When the reaction Ge-H* + RuO4 → Ge-(RuO4·H)* on Ge(100)-(2×1) with H-Ge-Ge-H surface dimers (one H per dimer atom) (1.28 nm² cell) is calculated with rev-vdW-DF2//r2SCAN+rVV10 (remark: r2SCAN+rVV10 missed its lab check on barriers; a lower path may exist; an electron probably moves on adsorption; the path was followed in a higher electronic state), the activation barrier from the adsorbed state is 0.12 eV.
When a full inhibitor layer of benzenethiol (bound by PhSH → C6H5S* + ½ H2) on bare W(110) (1.48 nm² cell, 2.0 molecules per nm²) is calculated with r2SCAN+rVV10, the workfunction is 3.53 eV.
When dicarbonyl(cyclopentadienyl)(ethyl)ruthenium adsorbed on a full inhibitor layer of butanethiol (bound by BuSH → C4H9S* + ½ H2; 5.6 per nm²), less one molecule per cell, on clean TiN(100) surface (1.78 nm² cell) is calculated with optB88-vdW//r2SCAN+rVV10 (remark: not checked against measurements; its electronic state is in doubt; the reference layer relaxed to a lower form), the non-dissociative adsorption energy (negative if bound) is -0.64 eV.
When the reaction O-[C3H9Si]* + Ru(EtCp)2 → O-Ru(EtCp)* + [C3H9Si]EtCp (Ru(EtCp)2 = bis(ethylcyclopentadienyl)ruthenium) at a full inhibitor layer of (dimethylamino)trimethylsilane (bound by SiMe3(NMe2) + H* → SiC3H9* + C2H7N; 2.5 per nm²), less one molecule per cell, on amorphous Si2N2O with 1.7 NH2, 3.4 OH and 3.4 NH per nm² (1.18 nm² cell, gas at 10 Pa) is calculated with transition-state theory on HSE06-D3(BJ)//r2SCAN+rVV10 (remark: not checked against measurements; a higher saddle may lie on the way; from a constrained structure, not a true saddle; its edge-sharing tetrahedra may be unusually reactive; one patch of a glass that a learned potential made; the slab has a lower form; with estimated vibrations), the log10(k/s⁻¹) from the adsorbed state at 250 °C is -28.9.
We ran optB88-vdW//r2SCAN+rVV10 on the reaction O-H* + Mo(MeCp)(CO)2(NO) → O-Mo(CO)2(NO)* + MeCpH (Mo(MeCp)(CO)2(NO) = dicarbonyl(methylcyclopentadienyl)(nitrosyl)molybdenum) on amorphous MoO₃ with 4.1 × 10¹⁴ OH/cm² (model of Mo native oxide) (1.46 nm² cell) (remark: r2SCAN+rVV10 missed its lab check on barriers; a higher saddle may lie on the way; a lower path may exist; a spin crossing wasn't calculated; one patch of a glass that a learned potential made) and found that its activation barrier from the adsorbed state is 1.25 eV and its apparent barrier (transition state vs. separated reactants) is -0.03 eV.
When the reaction O-H* + MoF6 → O-MoF5* + HF (with that O pulled off the surface in the product's settled form) on hydroxylated wurtzite ZnO(0001), with 5.6 bridging OH per nm² (1.08 nm² cell, gas at 10 Pa) is calculated with transition-state theory on HSE06-D3(BJ)//r2SCAN+rVV10 (remark: not checked against measurements; the polar slab has an unscreened field), the activation energy from the local Arrhenius slope for gaseous product desorption at 250 °C is 0.45 eV and the base-10 logarithm of the product desorption rate constant in s⁻¹ at 250 °C is 11.0.
We ran transition-state theory on rev-vdW-DF2//r2SCAN+rVV10 on the reaction [C4H9S]* + TiBr4 → Br* + [C4H9S]TiBr3 at a full inhibitor layer of butanethiol (bound by BuSH → C4H9S* + ½ H2; 5.7 per nm²), less one molecule per cell, on bare (0001) face of ruthenium (1.57 nm² cell, gas at 10 Pa) (remark: not checked against measurements; from a constrained structure, not a true saddle; the adsorbed precursor is ionized, so this holds only at about one per cell; the products lie above the transition state; the separated products may be too high; the top may be a constrained point on the way into the layer; with estimated vibrations) and found that its log10(net TOF / s⁻¹) at 250 °C, without competing reactions is -2.8, its log10(net TOF / s⁻¹) at 400 °C, without competing reactions is -2.0 and its log10(net TOF / s⁻¹) at 550 °C, without competing reactions is -1.7.
When HfCl4 adsorbed on a full inhibitor layer of octylphosphonic acid (bound by OctPO3H2 → PC8H18O3* + ½ H2; 5.4 per nm²) on bare (111) face of copper (1.48 nm² cell, gas at 10 Pa) is calculated with transition-state theory on r2SCAN+rVV10 (remark: not checked against measurements; with estimated vibrations), the log₁₀ of the equilibrium fractional surface coverage of the undissociated molecule at 250 °C, reactions excluded is -10.2.